Simulation summary

crystal	symmetry	system	functional	result
HgCd2ZnSb4	P21	temperature: 600, bands: hse06, carriers: holes, doping: 19	AMSET without the carriers' screening of phonons (r2SCAN's bands fitted to HSE06's, with spin-orbit coupling)	mobility of holes at 600 K by AMSET 176 cm²/(V s); mobility of holes at 600 K by AMSET along the second-best axis 146 cm²/(V s); share of polar phonons in the pure crystal's scattering of holes at 600 K 95 %; rate at which polar phonons scatter holes in the pure crystal at 600 K 35.2 per ps; mobility with 10¹⁹ holes per cm³ at 600 K by AMSET 155 cm²/(V s); conductivity with 10¹⁹ holes per cm³ at 600 K by AMSET 252 S/cm
Ti3Cr4C7	R-3m, rhombohedral	(01-12)-oriented surface, NSP calculation	GGA-PBEsol	work function 4.2 eV
CdGe2Te2Br2	P-3m1, trigonal	-	r²SCAN	volume 30 Å³ per atom
Ba3La2Ge2Te4	R3m, rhombohedral	-	r2SCAN+rVV10	ratio of the second-greatest to the greatest of the three principal plasma energies 1; share of sunlight that a flat surface absorbs 67 %; transmittance of daylight through a film 200 nm thick 1 %; plasmonic quality −ε1/ε2 at 555 nm 0.00; reflectance at 555 nm 23 %; contrast of the reflectance between polarisations at 555 nm 3 points
Hf2TiNb3O9N3	P21, monoclinic	-	HSEsol	net moment 0.0 μB per atom
KYTe4	P4/nbm, tetragonal	-	r2SCAN+rVV10	net moment 0.0 μB per atom
Al6Sb4Te3	R3, rhombohedral	-	HSE	computed least direct gap 2.10 eV
Ta2WCN2	P3m1, trigonal	-	r²SCAN	energy of formation -0.9 eV per atom
GaAl(H2S)BrCl5·H2O	P1, triclinic	gap: G0W0	the Bethe-Salpeter equation (on r2SCAN's bands)	binding energy of the lowest singlet exciton by the Bethe-Salpeter equation 2.087 eV; height of the first bright exciton above the lowest singlet 810 meV; separation of the lowest singlet from the first that isn't dark 0.000 meV; total oscillator strength of the first bright exciton 0.59 per nm³; best-polarised oscillator strength of the first bright exciton 1.8 per nm³; height of the lowest singlet exciton above the lowest triplet 360.8 meV
Nowotny–Juza lithium zinc phosphide	-	(211)-oriented surface	r²SCAN	surface energy 0.9 J/m²
Cu5Al9TiS20	R-3m	-	r²SCAN	shear modulus 37 GPa; Young's modulus 98 GPa
V3W	Fm-3m, cubic	-	r²SCAN	energy of formation 0.0 eV per atom